Simulation summary

Formula, System, Theory, Remark, Result
"otherwise clean Si(001)-2×1, calculated in a cell of four dimers", "reaction H* + H* → H2(g) (recombinative desorption) at the two atoms of one dimer (Si-H and Si-H), surface supercell of 1.18 nm²", transition-state theory on r2SCAN+rVV10, this method missed its lab check on barriers, common logarithm of the reaction rate constant over the barrier (s⁻¹) at T = 400 °C -4.5; common logarithm of the reaction rate constant over the barrier (s⁻¹) at T = 600 °C -0.4; common logarithm of the reaction rate constant over the barrier (s⁻¹) at T = 800 °C 2.2; common logarithm of the reaction rate constant over the barrier (s⁻¹) at T = 1000 °C 4.0
Si(110) with H termination away from the reaction site, "reaction CH3* + H* → CH4(g) (recombinative desorption) at two bonded surface atoms (Ge-CH3 and Ge-H), surface supercell of 1.25 nm²", transition-state theory on HSE06-D3(BJ)//r2SCAN+rVV10 with a ωB97M-V cluster correction, r2SCAN+rVV10 missed its lab check on barriers, "log k (base 10, s⁻¹) relative to the beginning of the reaction pathway, T = 400 °C -7.6; log k (base 10, s⁻¹) relative to the beginning of the reaction pathway, T = 600 °C -2.7; log k (base 10, s⁻¹) relative to the beginning of the reaction pathway, T = 800 °C 0.4; log k (base 10, s⁻¹) relative to the beginning of the reaction pathway, T = 1000 °C 2.5"
α-cristobalite SiO2(101) with 4.9 single silanols per nm², "reaction O-SiMe2(NMe2)* + H2O → O-SiMe(NMe2)(OH)* + CH4 (co-reactant's ligand exchange; following O-H* + SiMe2(NMe2)2 → O-SiMe2(NMe2)* + HNMe2; the grafted Si is bonded to one O of the surface), 1.63 nm² cell", transition-state theory on RPBE//r2SCAN+rVV10, r2SCAN+rVV10 missed its lab check on barriers; a higher saddle may lie on the way, "log10 of the surface reaction rate constant in s⁻¹, starting from the adsorbed state, at 300 °C -7.8; log10 of the surface reaction rate constant in s⁻¹, starting from the adsorbed state, at 400 °C -4.7"